DFT results

Calculations on the (101̄1) face of 9R Cu (10.8 Å film) with r²SCAN yield a surface energy per unit area of 1.6 J/m^2. In the lab, Cu (Fm-3m) shows a mean surface energy of 1.65 J/m².

Calculations on the (100) face of In₄CuPd (I422, No. 97) (9.9 Å film) with r²SCAN yield a surface energy per unit area of 0.8 J/m^2.

Calculations on the (101) face of Rh₃TiSc₂ (P4/mmm, No. 123) (11.9 Å film) with r²SCAN-L (remark: doubtful: it includes the strain energy of another functional's geometry) yield a surface energy per unit area of 2.0 J/m^2.

With GGA-PBEsol, we obtain for the (112̄0) face of AlWN₂ (P3m1, No. 156) (4.5 Å film) a surface energy per unit area of 1.9 J/m^2.

With TM, we obtain for the (100) face of ZrHf₄C₂N₃ (C2/m, No. 12) (9.3 Å film) (remark: doubtful: it includes the strain energy of another functional's geometry) a surface energy per unit area of 3.2 J/m^2.

Calculations on the (112̄0) face of PdCo₄ (R3̄m, No. 166) (8.9 Å film) with HSEsol (remark: doubtful: it includes the strain energy of another functional's geometry) yield a surface energy per unit area of 1.7 J/m^2.

With r²SCAN, we obtain for the (112̄0) face of Cu₅AgCo (R3m, No. 160) (3.9 Å film) a surface energy per unit area of 1.6 J/m^2.

Calculations on the (001) face of ZnRh₂La₂ (C2/c, No. 15) (11.5 Å film) with BEEF-vdW (remark: doubtful: it includes the strain energy of another functional's geometry) yield a surface energy per unit area of 1.2 J/m^2.

With r²SCAN, we obtain for the (010) face of Sr₂SiO₄ (Fddd, No. 70) (12.7 Å film) a surface energy per unit area of 1.2 J/m^2.

With r²SCAN+rVV10, we obtain for the (100) face of CuRh₃Mg₄ (I4/mmm, No. 139) (8.7 Å film) (remark: doubtful: it includes the strain energy of another functional's geometry) a surface energy per unit area of 1.7 J/m^2.

Calculations on the (010) face of Sn₃ScMg₂ (Cmmm, No. 65) (7.1 Å film) with BEEF-vdW yield a surface energy per unit area of 0.5 J/m^2.

With GGA-PBEsol, we obtain for the (100) face of GaNi₂Y₂ (Immm, No. 71) (4.1 Å film) a surface energy per unit area of 1.4 J/m^2.